Simulation summary

When Zr3N4 [I-43d] is calculated with DFT-PBEsol, the volume is 15.6 Å³/atom.